Simulation summary

Compound; Case; Method; Remark; Result
aminated monoclinic HfO2(001), with 3.8 bridging NH2 and 3.8 bridging OH per nm², then modified (added HF: 5.7 per nm²); recoil ejection of F from the surface, F coordinated to 1 Hf of the surface and sitting 2.32 Å below the top atom, one run after a 8.616 eV kick straight out along the normal, lateral cell area 1.06 nm², 0 K; r2SCAN molecular dynamics; the fragment may still share charge with the slab where its flight was stopped; "potential energy change at 47.23 fs 4.30 eV; potential energy change at 54.31 fs 4.54 eV; potential energy change at 63.16 fs 4.70 eV; potential energy change at 70.66 fs 4.87 eV; potential energy change at 79.66 fs 5.08 eV"
(0001) face of β-Si3N4 with 6.0 × 10¹⁴ NH2/cm² and 6.0 × 10¹⁴ NH/cm²; one impact of a neutral 50 eV Ar atom, incident along the normal, on a line that passes 1.55 Å from H 0.1 Å above the top and 0.40 Å from H 0.8 Å below the top, slab at 0 K, depths below the host's highest atom, negative above it; r2SCAN molecular dynamics; one trajectory, not a mean; "potential energy change at 0.8 fs -0.03 eV; potential energy change at 5 fs 0.08 eV; potential energy change at 9.2 fs 0.73 eV; potential energy change at 13.4 fs 3.26 eV; potential energy change at 17.7 fs 10.19 eV; potential energy change at 20.3 fs 15.39 eV"
rearranged form of amorphous SiO2 with OH, then modified (added HF: 0.7 per nm²); recoil ejection of SiF(OH) from the surface, kick along the outward normal to the group SiF(OH) as a whole, which has 2 Si-O bonds to the surface and whose Si lies 2.58 Å below the highest atom, 1.45 nm² cell at 0 K, one trajectory after a recoil of 15.68 eV; r2SCAN molecular dynamics; a learned potential made the glass; "potential energy change at 7.88 fs 2.37 eV; potential energy change at 17.37 fs 5.76 eV; potential energy change at 29.22 fs 8.55 eV; potential energy change at 46.73 fs 10.25 eV; potential energy change at 75.65 fs 11.94 eV; potential energy change at 110.39 fs 11.44 eV"
initially bare Cu(111), after adding 9.1 Cl per nm²; one impact of a neutral 25 eV Ar atom, incident along the normal, aimed at a point 0.1 Å from the highest Cu atom, on a line that passes 1.83 Å from Cl 1.6 Å above the top and 1.97 Å from Cl 1.6 Å above the top, slab at 0 K, depths below the host's highest atom, negative above it; r2SCAN molecular dynamics; one trajectory, not a mean; potential energy change at 529.1 fs 4.13 eV